Formula & System & Method & Remark & Closest Ti-Ru separation at the solute atom [Å] & Closest Ti-Al separation at the solute atom [Å] & Bader charge of the Ti solute [e] & Local magnetic moment of the Ti solute from Hirshfeld analysis [μB] & V_Vor(Ti solute) [Å^3] \\
\hline
Ti substituting for Al at the metastable form of the coincidence interface of RuAl(110) with O-terminated α-quartz SiO2(0001) & most energetically favourable site, 1 impurity atom per 1.26 nm², cell matching 10:6, misorientation 0°, strain on SiO2 1.1%/-1% & DFT-r2SCAN & an idealized interface, with no sites tried inside the SiO2; the partner has distorted; the clean interface may be only metastable; may not be fully relaxed; the host has moments that may be an artifact; the interface was relaxed in a higher electronic state & 2.53 & 2.91 & 1.46 & 0.00 & 14.9 \\